First-principles data

When a (111)-oriented surface of Ag$_4$PbMg$_{13}$In$_2$Te$_{20}$ in #82 is calculated with r²SCAN+rVV10 (remark: may be polar), the surface energy is 0.51 J/m².

When the (110) surface of AcRhSi3 in Cmcm is calculated with r2SCAN meta-GGA, the surface energy is 0.97 J/m².

We ran r2SCAN meta-GGA on the (100) surface of Nb9VO25 in I-4 and found that its surface energy is 0.89 J/m².

When the (10-11) surface of AcCo2Al9 in P6/mmm (no spin) is calculated with r2SCAN meta-GGA, the surface energy is 1.43 J/m².

We ran r2SCAN meta-GGA on a (112)-oriented surface of Zn$_4$(O$_2$)(SeO$_4$)$_3$ in #82 (remark: may be polar) and found that its surface energy is 0.42 J/m².

We ran r2SCAN meta-GGA on the (21-30) surface of wurtzite MgTe in P63mc and found that its surface energy is 0.36 J/m².

We ran r2SCAN meta-GGA on a (10-11)-oriented surface of calcium magnesium palladium silicide Ca$_2$MgPd$_{13}$Si$_2$ in #160 and found that its surface energy is 1.36 J/m².

We ran r²SCAN+rVV10 on a (130)-oriented surface of calcium platinum oxide CaPtO$_3$ in #63 and found that its surface energy is 1.68 J/m².

We ran r2SCAN meta-GGA on the (110) surface of La2SnO in I-42d and found that its surface energy is 0.57 J/m².

When a (111)-oriented surface of orthorhombic tungsten dioxide in #62 is calculated with r2SCAN meta-GGA, the surface energy is 1.46 J/m².

When Sm2GeSi(001) in Amm2 is calculated with r2SCAN meta-GGA, the surface energy is 0.94 J/m².

When a (100)-oriented surface of Sr$_4$Mg$_2$WTeO$_{12}$ in #2 is calculated with r²SCAN+rVV10, the surface energy is 1.56 J/m².

We ran r²SCAN+rVV10 on a (001)-oriented surface of sodium tantalum tungsten selenide Na$_5$TaWSe$_8$ in #81 (remark: may be polar) and found that its surface energy is 0.35 J/m².

When a (211)-oriented surface of hafnium tantalum oxide Hf$_2$Ta$_2$O$_9$ in #46 is calculated with r2SCAN meta-GGA, the surface energy is 1.51 J/m².

We ran r2SCAN meta-GGA on the (10-10) surface of TlAl3Mo3O11 in P63mc and found that its surface energy is 1.67 J/m².

We ran r²SCAN+rVV10 on the (100) surface of Na3TaSe4 in P-421c and found that its surface energy is 0.32 J/m².

When a (321)-oriented surface of lithium platinum arsenide Li$_4$Pt$_7$As$_6$ in #229 is calculated with r2SCAN meta-GGA, the surface energy is 0.90 J/m².

We ran r2SCAN meta-GGA on a (111)-oriented surface of A15 Mo$_3$Ga and found that its surface energy is 3.11 J/m².

When the (001) surface of KB4CN3 in Cmcm is calculated with r2SCAN meta-GGA (remark: may be polar), the surface energy is 0.59 J/m².

We ran r2SCAN meta-GGA on the (001) surface of Fe3Te4 in C2/m and found that its surface energy is 0.04 J/m².

When the (001) surface of Zr3SiO8 in I-42m is calculated with r2SCAN meta-GGA, the surface energy is 1.39 J/m².

When a (111)-oriented surface of iron gallium boride Fe$_2$GaB$_2$ in #65 is calculated with r2SCAN meta-GGA, the surface energy is 1.87 J/m².

When a (211)-oriented surface of Zn-Al compound ZnAl$_3$ in #221 is calculated with r2SCAN meta-GGA, the surface energy is 0.96 J/m².

We ran r²SCAN+rVV10 on a (101)-oriented surface of KLiAgSbS$_4$ in #82 and found that its surface energy is 0.38 J/m².